m-ZrO2, Y_Zr–Cl_O complex, charge +1, spin 1/2, on the O site with 3 Zr at a mean 2.09 Å, about C1 symmetry, nucleus: Zr with 6 O at 2.04 to 2.23 Å and 1 Cl at 2.57 Å, 4.92 Å from the atom with the most spin
functional: r²SCAN on HSE06 geometries
remark: this charge is never the stable one
e²qQ/h (⁹¹Zr): -41.3 MHz
integrated spin magnetization in the atom's Voronoi volume: 0.015 electrons